Calculated properties

1. Ba3Ti2O7 (#44), -2% (010) biaxial strain: LDA+U theoretical lowest direct band-gap energy E_dir 2.410 eV
2. paramontroseite vanadium dioxide (#62), -2% [001] uniaxial strain: PBEsol density of states within about 0.4 eV of the Fermi energy 0.512 states/eV per atom, spin polarization near the Fermi level 85.12 %, largest single-site spin moment (m_max) 0.771 Bohr magnetons, elastic strain energy 1.037 meV per atom, axial stress under uniaxial loading (tensile positive) -1.520 GPa
3. cubic perovskite BaMoO3 (Pm-3m): SevenNet-l3i5 (machine-learned potential) bulk modulus 147 GPa
4. ordered Hf0.25Zr0.25Ti0.5NiSi (#8), +2.4% [100] uniaxial strain: r2SCAN density of states within about 0.4 eV of the Fermi energy 0.595 states/eV per atom
5. Sc5AsO4 (#71): r2SCAN elastic-constant Debye temperature T_D 581.2 K
6. K2MnFeC6N6 (Fm-3m): mBEEF (remark: doubtful: it includes the strain energy of another functional's geometry) E_f -0.27 eV/atom
7. Ti4N2O5 (#108): PBEsol E_f -2.55 eV/atom
8. Ag5Sn2 (#2), +1.6% (010) biaxial strain: TM density of states within about 0.2 eV of the Fermi energy 0.320 states/eV per atom
9. CaO4 (C2/c): r2SCAN density of states within about 0.2 eV of the Fermi energy 0.817 states/eV per atom
10. manganese(III) oxide (#148), -3% (0001) biaxial strain: HSE06 net magnetization 1.60 μB/atom
11. Ru3Ir2Ni2 (#166), +2% (10-10) biaxial strain: MACE-MPA-0 (machine-learned potential) elastic strain energy 16.25 meV per atom, ⟨σ_∥⟩ (tension positive) 9.379 GPa
12. ordered SnS0.5Se0.5 (#160): optPBE-vdW theoretical lowest direct band-gap energy E_dir 1.116 eV
13. Ba3Cu6SiGe2 (C2/m), C2/m order with 67% unlike pairs: r2SCAN density of states within about 0.4 eV of the Fermi energy 0.404 states/eV per atom
14. PaAsTe (P4/nmm): PBEsol lowest zone-center optical phonon frequency (negative if imaginary) 55.12 cm-1
15. Zr4N (#64): GAM density of states within about 0.2 eV of the Fermi energy 0.693 states/eV per atom
16. Ga2Al4As3Sb3 (#156): GW (G0W0 from HSE06) theoretical E_g 0.96 eV